PET-OMat-S (machine-learned potential) predicts that Ga2Al2Sb3P (P3m1) (+3% biaxial strain in the (0001) plane) has an atomic volume of 29 Å^3/atom.
PBE gives Zn4S2SeTe (Pmm2) (remark: doubtful: it includes the strain energy of another functional's geometry) a formation energy from the elements of -0.7 eV/atom.
PBEsol predicts that Sc5Ga2N7 (C2/m) has an average Ga-site bond length (6 nearest neighbors) of 2.175 angstrom.
LDA predicts that CuFeP (P-62m) has a near-Fermi-level density of states (DOS, window half-width ≈ 0.2 eV) of 0.574 states/eV per atom, a spin polarization around the Fermi energy of -5.11 % and a largest atomic spin magnetic moment of 1.837 Bohr magnetons.
LDA predicts that 10H-ZnS (P63mc) (-1.5% uniaxial strain along [11-20]) has an electron band mass of 0.15 mₑ. Measurements on unstrained ZnS (phase not stated) find an electron mass of 0.28 m_e (300 K).
PBEsol gives a 2D slab of Mo2SeTe3 (+1% uniaxial strain along a shortest lattice vector, other dimensions held) a calculated band gap of 1.1 eV.
PBEsol gives NiAs-type SnCu (P63/mmc) (-3% uniaxial strain along [0001]) (remark: doubtful) an elastic strain energy of 7.633 meV/atom.
PBE+D3(BJ) predicts that ZrSSe (P3m1) has a G_VRH of 26.71 GPa, a VRH Young's modulus of 64.82 GPa, an elastic tensor component C11 of 123.4 GPa, an elastic tensor component C12 of 25.18 GPa and an elastic tensor component C13 of 9.28 GPa.
PBE gives GeSiN2O (Cm) (-1.5% biaxial strain in the (001) plane) (remark: doubtful) an elastic strain energy of 5.634 meV/atom.
PET-MAD-S 1.6 (machine-learned potential) predicts that GaAlAsSb (P3m1) (-1.5% biaxial strain in the (0001) plane) has an elastic strain energy of 4.661 meV/atom and an average in-plane stress (tensile positive) of -1.951 GPa.
PBE predicts that Na2AgBi3S6 (C2/m) (+1% biaxial strain in the (001) plane) has an atomic volume of 24 Å^3/atom.
mBJ predicts that orthorhombic YCrO3 (remark: not the ground state) has a largest atomic spin magnetic moment of 2.731 Bohr magnetons. Measurements on it find an ordered moment of 3 μB (orthorhombic perovskite, for Cr, neutron diffraction).